PET-OMat-S (machine-learned potential) run on RhTa (Pm3̄m) (remark: without LO-TO splitting) finished: maximum zone-center phonon frequency (no LO-TO splitting) = 86 cm-1
GW (G0W0@PBE) run on 3C-SiC finished: computed E_gap = 2.22 eV [experiment: band gap = 2.2 eV (β (cubic, diamond-type))]
r2SCAN run on Zr₅TiC₆ (C2/m) finished: D(E) averaged from about 0.4 eV below to about 0.4 eV above EF = 0.140 states/eV per atom
WC run on Ti6NbAl5 (P2/m) finished: D(E) averaged from about 0.4 eV below to about 0.4 eV above EF = 0.846 states/eV per atom